Computed values

With GGA-PBEsol, we obtain for SnGeSi4 (space group Imm2) a calculated lowest direct bandgap of 0.218 eV. Calculations on a freestanding sheet of ZrTiP2Cl2 (space group Pm) (1L) with rVV10 yield a calculated lowest direct bandgap of 1.682 eV.